Task: estimate the rev-vdW-DF2 result for A15 V3Si.
Answer: ΔHf -0.45 eV/atom
As measured, V3Si (Pm-3n) has a formation enthalpy of -154.9 kJ/mol (cubic).